Simulation summary

Task: estimate the PET-OMAD-S+D3(BJ) (machine-learned potential) result for TiSeHI (space group Cm, No. 8).
Answer: highest Γ-point phonon frequency of the simulation cell 1019 1/cm

Q: What does DFT-LDA give for CdSe (cadmium selenide) (space group P3₂21, No. 154)?
A: The highest Γ-point phonon frequency of the simulation cell is 212.1 1/cm.

Q: What does HSE give for ordered SiMo₀.₅W₀.₅O₅ (space group P1̄, No. 2)?
A: The highest Γ-point phonon frequency of the simulation cell is 1114 1/cm.

Q: What does GGA-PBEsol give for Mg2GeO4 (space group Fd-3m)?
A: The highest Γ-point phonon frequency of the simulation cell is 745.3 1/cm.

Q: What does SevenNet-l3i5 (machine-learned potential) give for ordered Sr₀.₂₅Ca₀.₇₅RhSn (space group I4mm, No. 107)?
A: The highest Γ-point phonon frequency of the simulation cell is 180.3 1/cm and the ΔE_mix vs. P4/nmm SrRhSn and P4/nmm CaRhSn is 4.834 meV atom⁻¹.

Task: estimate the PET-OMAD-S (machine-learned potential) result for intermetallic Hf₂Ti₂In (space group Immm, No. 71).
Answer: highest Γ-point phonon frequency of the simulation cell 239.2 1/cm and ΔE_mix vs. Immm Ti₄In and Immm Hf₄In 1.859 meV atom⁻¹

Task: estimate the HISS result for YAP (YAlO₃).
Answer: highest Γ-point phonon frequency of the simulation cell 763.1 1/cm

Q: What does vdW-DF2 give for Sr₂CaSnO (strontium calcium tin oxide) (space group P4/mmm, No. 123)?
A: The highest Γ-point phonon frequency of the simulation cell is 323.3 1/cm.

Q: What does SevenNet-l3i5 (machine-learned potential) give for SrPtGe₃ (strontium platinum germanide) (space group Fmm2, No. 42)?
A: The highest Γ-point phonon frequency of the simulation cell is 216.0 1/cm.

Q: What does EAM (force field) give for intermetallic FePd₃ (space group P4/mmm, No. 123)?
A: The highest Γ-point phonon frequency of the simulation cell is 227.5 1/cm.

Task: estimate the r²SCAN result for K₃PbSe₃ (potassium lead selenide) (space group C2/m, No. 12).
Answer: highest Γ-point phonon frequency of the simulation cell 207.9 1/cm

Task: estimate the SevenNet-l3i5 (machine-learned potential) result for intermetallic CrRh₂Sn (space group I4/mmm, No. 139) (-1% uniaxial strain parallel to [110]).
Answer: highest Γ-point phonon frequency of the simulation cell 229.9 1/cm, strain energy 0.648 meV atom⁻¹ and stress along the uniaxial loading direction (positive for tension) -1.395 GPa

Q: What does HSE give for MnPtF₆ (manganese platinum fluoride) (space group R3̄, No. 148) (+3% uniaxial strain parallel to [112̄0])?
A: The highest Γ-point phonon frequency of the simulation cell is 643.8 1/cm and the maximum atom-resolved spin moment is 4.433 Bohr magnetons.

Task: estimate the r²SCAN+D3(BJ)-ATM result for ordered Ba₀.₂₅Sr₀.₂₅Ca₀.₅O (space group P4/mmm, No. 123).
Answer: highest Γ-point phonon frequency of the simulation cell 389.7 1/cm

Q: What does GGA-PBEsol give for CuAg3O2 (space group C2/m)?
A: The highest Γ-point phonon frequency of the simulation cell is 592.1 1/cm.

Q: What does r²SCAN give for ordered Ga₀.₇₅Al₀.₂₅As (space group Amm2, No. 38)?
A: The highest Γ-point phonon frequency of the simulation cell is 368.1 1/cm.